## MnFeGa [#107]
PBEsol+DMFT results
maximum long-time d-shell magnetic moment in the paramagnetic phase: 0.720 μ_B
max. d-shell μ$_{inst}$: 2.170 μ_B

## LuTaO4 [P21/c], neutral Ta interstitial, 48-atom cell
r²SCAN results
total magnetic moment per cell: 1 μ_B
largest single-site spin moment (m$_{max}$): 0.202 μ_B

## In7AlSb8 [P1], neutral Sb vacancy (site 3 of 8), 32-atom cell
HSE results
computed occupied-unoccupied gap: 0.000 eV

## AgCu5 [Cmmm], (010) surface, 5.5 Å film
r2SCAN+SOC results
work function Φ: 4.57 eV

## ZrSn$_2$S$_6$ [#162], 2D form, thickness of 2 layers
mTASK results
electron affinity χ: 5.35 eV

## SrZnBi2 [I4/mmm, No. 139], C_i× defect, 32-atom simulation cell
EV93 results
electronic density of states near the Fermi level (within about 0.4 eV): 0.267 states/eV per atom

## Sc$_2$AgGa$_2$ (010) [#12], thickness t = 4.2 Å
DFT-LDA results
remark: doubtful: it includes the strain energy of another functional's geometry
surface energy γ: 1.57 J m⁻²

## Li$_2$ReO$_3$ [#167], substitutional Cr on the Re site, sublattice concentration 1/8
r2SCAN+rVV10 results
electronic density of states near the Fermi level (within about 0.4 eV): 0.167 states/eV per atom
spin polarization near the Fermi level: 72.92 %
total magnetic moment per cell: 22.98 μ_B
largest single-site spin moment (m$_{max}$): 2.682 μ_B

## Fe2Pd6Ag, (001) film, about 8 Å thick (on the ordered crystal's own axes)
HSE12s results
net magnetic moment μ: 0.91 μB per atom

## MoCoSi [F-43m], (110) surface, 3.9 Å film
GGA-PBEsol results
surface energy γ: 2.37 J m⁻²

## TaWS$_4$ [#160], neutral Ta vacancy, 24-atom simulation cell, with respect to the elemental phases
DFT-LDA results
remark: doubtful: it includes the strain energy of another functional's geometry
formation enthalpy: 5.79 eV

## Pd$_4$MgAl$_3$ [#229]
GGA-PBEsol results
polycrystalline transverse sound velocity: 2.478 km/s
θ$_D$^el: 341.8 K

## In$_6$Ga$_2$P$_3$As$_5$ [#1], neutral Ga antisite on the P site (next to 2 Ga and 2 In), 32-site supercell
r²SCAN results
remark: doubtful: the moment doesn't fit the electron count, so bands are partly filled on this k-mesh
computed largest gap near E$_F$: 0.244 eV
computed occupied-unoccupied gap: 0.000 eV

## Nb$_3$Te [#223], substitutional B on the Te site, sublattice concentration 1/8
mBEEF results
electronic density of states near the Fermi level (within about 0.4 eV): 0.485 states/eV per atom

## Ag$_4$Cu$_3$ (001) [#12], thickness t = 15.1 Å
r²SCAN results
work function Φ: 4.15 eV

## Hf5C4N [C2/m], Mo substituting for Hf (site 1 of 3), 1 in 15
SCAN+rVV10 results
remark: doubtful: it includes the strain energy of another functional's geometry
substitutional energy: 3.09 eV

## ordered Ta$_{0.5}$Nb$_{0.5}$C (101) [#141], thickness t = 4.0 Å
r²SCAN results
average nearest-neighbor distance ⟨d$_{NN}$⟩: 2.033 Å
film thickness (nucleus to nucleus): 3.037 Å
minimum atomic pair distance r$_{min}$: 1.985 Å

## TiAu2Zn2 [Cmcm], (010) surface, 8.6 Å film
GGA-PBEsol results
electronic density of states near the Fermi level (within about 0.2 eV): 0.660 states/eV per atom

## TiWN (110) [#109], thickness t = 6.0 Å
rev-vdW-DF2 results
remark: doubtful: it includes the strain energy of another functional's geometry
surface energy γ: 3.21 J m⁻²

## Ta5VC3 [P3m1], neutral Ta vacancy (site 3 of 5), 36-atom cell, from the pure elements
MS1 results
remark: doubtful: it includes the strain energy of another functional's geometry
formation enthalpy: 4.94 eV

## 4Hb-TaSe$_2$ [#194], substitutional Bi on the Ta site (site 1 of 2), sublattice concentration 1/16
BEEF-vdW results
remark: doubtful: the cells may differ in a second way, such as a distortion that only some of them made, so their differences needn't come from the stated change
substitutional energy: 3.12 eV

## YNbAsO [#129], neutral Y antisite on the Nb site, 32-site supercell
DFT-LDA results
electronic density of states near the Fermi level (within about 0.4 eV): 0.438 states/eV per atom

## InGaAl2B2Sb6 [P1, no. 1]
HSEsol results
computed electronic band gap: 0.45 eV

## Mg$_7$Sb [#225], substitutional Mn on the Mg site (next to 12 Mg), sublattice concentration 1/28
GGA-PBEsol results
electronic density of states near the Fermi level (within about 0.4 eV): 0.441 states/eV per atom
spin polarization near the Fermi level: -11.34 %
total magnetic moment per cell: 3.56 μ_B
largest single-site spin moment (m$_{max}$): 3.605 μ_B